DFT results

The (100) surface of MgPt<sub>2</sub>Zn (I4/mmm) was studied in r²SCAN, where its surface energy per unit area equals 1.69 J/m2.
KSr<sub>2</sub>Ni<sub>5</sub>Ge<sub>5</sub> (Amm2) was studied in r²SCAN+rVV10, where its net magnetic moment μ equals 0.00 μB per atom.
Rb<sub>2</sub>SrTi<sub>2</sub>O<sub>6</sub> (I4/mmm) was studied in r²SCAN, where its average surface energy of the equilibrium crystal shape equals 0.28 J/m2, its area fraction of the dominant facet family in the Wulff shape equals 66 %, its particle flatness (Wulff model) equals 3.64, its degree of elongation of the equilibrium particle shape equals 1, its sphericity of the equilibrium crystal shape equals 0.68 and its nanoparticle formation energy (size 5 nm) equals -2.892 eV per atom.
Within r²SCAN+rVV10, Sr<sub>3</sub>B<sub>2</sub>N<sub>4</sub> (Pm-3m) is found to have a net magnetic moment μ of 0.00 μB per atom.
Within r²SCAN+rVV10, Mg<sub>2</sub>Al<sub>2</sub>Se<sub>5</sub> (P-3m1) is found to have a volume of 23.1 Å3/atom.
CsLaIr<sub>4</sub>Ge<sub>4</sub> (P4/nmm) was studied in PBEsol, where its net magnetic moment μ equals 0.00 μB per atom.
Within r²SCAN, the (001) surface of HgTi2S4 (P2/m) (slab: large) is found to have an energy of hydrogen adsorption with the regularized-restored SCAN (r²SCAN) functional of 0.33 eV, an OH adsorption energy using the regularized-restored SCAN (r²SCAN) functional of 0.46 eV and an atomic hydrogen adsorption energy minus OH adsorption energy from the r²SCAN meta-GGA of -0.13 eV.
La2Gd4O9 (C2/m) was studied in r²SCAN, where its ΔH<sub>f</sub> equals -3.68 eV per atom.
The (100) surface of NaSr7O7F (P213) was studied in PBEsol, where its surface energy per unit area equals 0.54 J/m2.
Within r²SCANh, Ca<sub>8</sub>As<sub>2</sub>S<sub>5</sub> (Cmc2<sub>1</sub>) is found to have a net magnetic moment μ of 0.00 μB per atom.
Pa<sub>3</sub>Ge (Pm-3m) was studied in r²SCAN, where its ΔH<sub>f</sub> equals -0.32 eV per atom.
Mo<sub>3</sub>N<sub>2</sub> (P6<sub>3</sub>/mmc) was studied in r²SCAN, where its volume equals 11.2 Å3/atom.
Within a learned potential, on a structure that the potential relaxed and DFT didn't, ScWN<sub>3</sub> (C2/c) is found to have an equilibrium volume V<sub>0</sub> from ML force field relaxation only (no DFT relaxation) of 12.90 Å3/atom, an E<sub>f</sub> (MLIP energy and geometry, not DFT-relaxed) of -0.903 eV per atom and an energy relative to competing phases from a machine-learning potential, on a geometry optimized with the potential but not with DFT of 139 meV per atom.
Si<sub>16</sub>C<sub>15</sub>N (Cm) was studied in r²SCANh, where its calculated energy gap equals 1.76 eV.
Within r²SCAN, CsTi<sub>24</sub>O<sub>6</sub>N<sub>21</sub> (P-31m) is found to have a volume of 10.8 Å3/atom.
Within r²SCAN, Pb5Ru8O26 (R-3m) is found to have a net magnetic moment μ of 0.00 μB per atom.